According to HSE06 hybrid DFT, a (110) slab of PtAgCu2 in P4/mmm (t_film = 3.9 Å) (remark: doubtful) has a vacuum work function of 5.00 eV. At the HSE06 hybrid DFT level, a substitutional As impurity at the S site (As_S) (next to 1 Re and 2 W) in a sheet of TaWReS6 (1 in every 30 substituted) shows a vacuum work function of 5.91 eV. According to r2SCAN meta-GGA, a (001) slab of ScRhAs in Pnma (t_film = 7.5 Å) has a vacuum work function of 3.43 eV. According to r2SCAN meta-GGA, a (10-10) slab of CuPd6AuSn4 in P-3m1 (t_film = 7.8 Å) has a vacuum work function of 4.55 eV.